Computed values

Q: What does r2SCAN+rVV10 give for triclinic C₁₈H₁₇BrO₄ (P1̄)?
A: The hole effective mass at 16° from the a axis is 6.2 m₀, the hole mass along an axis tilted 21° from [111] is 22 m₀ and the hole mass along an axis tilted 4° from [011̄] is 48 m₀.

Task: estimate the r2SCAN meta-GGA result for trigonal AcCuAsH (P3m1).
Answer: valence-band hole effective mass within the ab plane 0.20 m₀ and hole effective mass along the c axis 0.95 m₀